Formula & Space group & Case & Theory & Remark & Result \\
\hline
tetragonal Ta$_3$Ge & I$\bar{4}$ & r2SCAN structure & PBEsol & - & ballistic conductance per unit area across the (001) plane 0.183 ×10¹⁵ S/m²; ballistic conductance per unit area across the (100) plane 0.230 ×10¹⁵ S/m²; ballistic conductance per unit area across the (110) plane 0.229 ×10¹⁵ S/m²; ballistic conductance per unit area across the (101) plane 0.198 ×10¹⁵ S/m²; ballistic conductance per unit area across the (111) plane 0.205 ×10¹⁵ S/m² \\
orthorhombic TaPt$_2$ & Cmcm & r2SCAN structure, axes c < b < a & r2SCAN & - & ballistic conductance per unit area across the (001) plane 0.535 ×10¹⁵ S/m²; ballistic conductance per unit area across the (100) plane 0.415 ×10¹⁵ S/m²; ballistic conductance per unit area across the (010) plane 0.484 ×10¹⁵ S/m²; ballistic conductance per unit area across the (110) plane 0.480 ×10¹⁵ S/m²; ballistic conductance per unit area across the (101) plane 0.516 ×10¹⁵ S/m²; ballistic conductance per unit area across the (011) plane 0.476 ×10¹⁵ S/m² \\
LuNi4As2 & P42/mnm & r2SCAN structure & r2SCAN & - & ballistic conductance per unit area across the (001) plane 0.575 ×10¹⁵ S/m²; ballistic conductance per unit area across the (100) plane 0.349 ×10¹⁵ S/m²; ballistic conductance per unit area across the (110) plane 0.366 ×10¹⁵ S/m²; ballistic conductance per unit area across the (101) plane 0.537 ×10¹⁵ S/m²; ballistic conductance per unit area across the (111) plane 0.511 ×10¹⁵ S/m² \\
Y5Pt3 & P63/mcm & r2SCAN structure & r2SCAN+SOC & - & ballistic conductance per unit area across the (0001) plane 0.421 ×10¹⁵ S/m²; ballistic conductance per unit area across the (10$\bar{1}$0) plane 0.217 ×10¹⁵ S/m²; ballistic conductance per unit area across the (11$\bar{2}$0) plane 0.217 ×10¹⁵ S/m²; ballistic conductance per unit area across the (10$\bar{1}$1) plane 0.354 ×10¹⁵ S/m² \\
Cr3Si-type Mo$_3$Al & - & - & RPBE & not checked against measurements & ballistic conductance per unit area across the (001) plane 0.555 ×10¹⁵ S/m²; ballistic conductance per unit area across the (110) plane 0.488 ×10¹⁵ S/m²; ballistic conductance per unit area across the (111) plane 0.497 ×10¹⁵ S/m²; orientation-averaged ballistic conductance per unit area 0.514 ×10¹⁵ S/m² \\
ScAu2In & Fm-3m & r2SCAN structure & PBEsol & - & ballistic conductance per unit area across the (001) plane 0.654 ×10¹⁵ S/m²; ballistic conductance per unit area across the (110) plane 0.661 ×10¹⁵ S/m²; ballistic conductance per unit area across the (111) plane 0.705 ×10¹⁵ S/m² \\
ε-Cu$_3$Sn & Pmmn & r2SCAN structure, axes a < c < b & r2SCAN+SOC & - & ballistic conductance per unit area across the (111) plane 0.773 ×10¹⁵ S/m² \\
LuTe3 & Cmcm & r2SCAN structure, axes a < c < b & r2SCAN & without dispersion, so weakly bound layers or chains may lie too far apart & ballistic conductance per unit area across the (001) plane 0.496 ×10¹⁵ S/m²; ballistic conductance per unit area across the (100) plane 0.496 ×10¹⁵ S/m²; ballistic conductance per unit area across the (010) plane 0.0225 ×10¹⁵ S/m²; ballistic conductance per unit area across the (110) plane 0.489 ×10¹⁵ S/m²; ballistic conductance per unit area across the (101) plane 0.415 ×10¹⁵ S/m²; ballistic conductance per unit area across the (011) plane 0.490 ×10¹⁵ S/m² \\
rammelsbergite (NiAs2) & Pnnm & r2SCAN structure, axes c < a < b & PBEsol & - & ballistic conductance per unit area across the (111) plane 0.537 ×10¹⁵ S/m² \\
tetragonal zirconium dihydride & - & r2SCAN structure & HSE06 & - & ballistic conductance per unit area across the (001) plane 0.396 ×10¹⁵ S/m²; ballistic conductance per unit area across the (100) plane 0.385 ×10¹⁵ S/m²; ballistic conductance per unit area across the (110) plane 0.366 ×10¹⁵ S/m²; ballistic conductance per unit area across the (101) plane 0.389 ×10¹⁵ S/m²; ballistic conductance per unit area across the (111) plane 0.382 ×10¹⁵ S/m² \\
hexagonal Zr$_4$Al$_3$ & P6/mmm & - & HSE06 & not checked against measurements & ballistic conductance per unit area across the (0001) plane 0.464 ×10¹⁵ S/m²; ballistic conductance per unit area across the (10$\bar{1}$0) plane 0.284 ×10¹⁵ S/m²; ballistic conductance per unit area across the (11$\bar{2}$0) plane 0.282 ×10¹⁵ S/m²; ballistic conductance per unit area across the (10$\bar{1}$1) plane 0.432 ×10¹⁵ S/m²; orientation-averaged ballistic conductance per unit area 0.388 ×10¹⁵ S/m² \\
orthorhombic Pt$_2$Al & Pmma & r2SCAN structure, axes b < c < a & r2SCAN+SOC & - & ballistic conductance per unit area across the (001) plane 0.103 ×10¹⁵ S/m²; ballistic conductance per unit area across the (100) plane 0.120 ×10¹⁵ S/m²; ballistic conductance per unit area across the (010) plane 0.139 ×10¹⁵ S/m²; ballistic conductance per unit area across the (110) plane 0.140 ×10¹⁵ S/m²; ballistic conductance per unit area across the (101) plane 0.109 ×10¹⁵ S/m²; ballistic conductance per unit area across the (011) plane 0.133 ×10¹⁵ S/m² \\
hexagonal SnTa$_3$S$_6$ & P6$_3$/mcm & r2SCAN structure & PBEsol & - & ballistic conductance per unit area across the (0001) plane 0.0604 ×10¹⁵ S/m²; ballistic conductance per unit area across the (10$\bar{1}$0) plane 0.251 ×10¹⁵ S/m²; ballistic conductance per unit area across the (11$\bar{2}$0) plane 0.252 ×10¹⁵ S/m²; ballistic conductance per unit area across the (10$\bar{1}$1) plane 0.238 ×10¹⁵ S/m² \\
tetragonal SrNb$_4$O$_6$ & P4/mmm & r2SCAN structure & PBEsol & - & ballistic conductance per unit area across the (001) plane 0.0517 ×10¹⁵ S/m²; ballistic conductance per unit area across the (100) plane 0.380 ×10¹⁵ S/m²; ballistic conductance per unit area across the (110) plane 0.384 ×10¹⁵ S/m²; ballistic conductance per unit area across the (101) plane 0.368 ×10¹⁵ S/m²; ballistic conductance per unit area across the (111) plane 0.379 ×10¹⁵ S/m² \\
Li4RhH5 & I4/mmm & r2SCAN structure & HSE06 & - & ballistic conductance per unit area across the (001) plane 0.401 ×10¹⁵ S/m²; ballistic conductance per unit area across the (100) plane 0.354 ×10¹⁵ S/m²; ballistic conductance per unit area across the (110) plane 0.343 ×10¹⁵ S/m²; ballistic conductance per unit area across the (101) plane 0.407 ×10¹⁵ S/m²; ballistic conductance per unit area across the (111) plane 0.411 ×10¹⁵ S/m² \\
orthorhombic Rh$_5$Ge$_3$ & Pbam & r2SCAN structure, axes c < a < b & r2SCAN+SOC & - & ballistic conductance per unit area across the (001) plane 0.391 ×10¹⁵ S/m²; ballistic conductance per unit area across the (100) plane 0.361 ×10¹⁵ S/m²; ballistic conductance per unit area across the (010) plane 0.255 ×10¹⁵ S/m²; ballistic conductance per unit area across the (110) plane 0.340 ×10¹⁵ S/m²; ballistic conductance per unit area across the (101) plane 0.382 ×10¹⁵ S/m²; ballistic conductance per unit area across the (011) plane 0.381 ×10¹⁵ S/m² \\
orthorhombic ZrPtSi & Pnma & r2SCAN structure, axes b < a < c & HSE06 & its Fermi surface is small, so slight doping could change this greatly & ballistic conductance per unit area across the (111) plane 0.0544 ×10¹⁵ S/m² \\
orthorhombic YPb$_2$ & Cmcm & r2SCAN structure, axes c < a < b & r2SCAN & - & ballistic conductance per unit area across the (111) plane 0.512 ×10¹⁵ S/m² \\
orthorhombic LuCd$_3$ & Cmcm & r2SCAN structure, axes c < a < b & PBEsol & - & ballistic conductance per unit area across the (111) plane 0.530 ×10¹⁵ S/m² \\
cubic Ru$_3$Sn$_7$ & Im$\bar{3}$m & r2SCAN structure & r2SCAN & - & ballistic conductance per unit area across the (001) plane 0.294 ×10¹⁵ S/m²; ballistic conductance per unit area across the (110) plane 0.289 ×10¹⁵ S/m²; ballistic conductance per unit area across the (111) plane 0.291 ×10¹⁵ S/m² \\
tetragonal BaNb$_7$O$_9$ & P4/mmm & r2SCAN structure & r2SCAN & - & ballistic conductance per unit area across the (001) plane 0.127 ×10¹⁵ S/m²; ballistic conductance per unit area across the (100) plane 0.339 ×10¹⁵ S/m²; ballistic conductance per unit area across the (110) plane 0.324 ×10¹⁵ S/m²; ballistic conductance per unit area across the (101) plane 0.323 ×10¹⁵ S/m²; ballistic conductance per unit area across the (111) plane 0.318 ×10¹⁵ S/m² \\
La3Pd4Zn4 & Immm & r2SCAN structure, axes a < b < c & LAK & - & ballistic conductance per unit area across the (001) plane 0.308 ×10¹⁵ S/m²; ballistic conductance per unit area across the (100) plane 0.495 ×10¹⁵ S/m²; ballistic conductance per unit area across the (010) plane 0.386 ×10¹⁵ S/m²; ballistic conductance per unit area across the (110) plane 0.490 ×10¹⁵ S/m²; ballistic conductance per unit area across the (101) plane 0.489 ×10¹⁵ S/m²; ballistic conductance per unit area across the (011) plane 0.371 ×10¹⁵ S/m² \\
rhombohedral Sr$_5$Al$_9$ & R$\bar{3}$m & r2SCAN structure & r2SCAN+SOC & - & ballistic conductance per unit area across the (0001) plane 0.131 ×10¹⁵ S/m²; ballistic conductance per unit area across the (10$\bar{1}$0) plane 0.349 ×10¹⁵ S/m²; ballistic conductance per unit area across the (11$\bar{2}$0) plane 0.354 ×10¹⁵ S/m²; ballistic conductance per unit area across the (10$\bar{1}$1) plane 0.347 ×10¹⁵ S/m² \\
tetragonal MgGa & I4$_1$/a & r2SCAN structure & r2SCAN+SOC & - & ballistic conductance per unit area across the (001) plane 0.372 ×10¹⁵ S/m²; ballistic conductance per unit area across the (100) plane 0.495 ×10¹⁵ S/m²; ballistic conductance per unit area across the (110) plane 0.497 ×10¹⁵ S/m²; ballistic conductance per unit area across the (101) plane 0.391 ×10¹⁵ S/m²; ballistic conductance per unit area across the (111) plane 0.405 ×10¹⁵ S/m² \\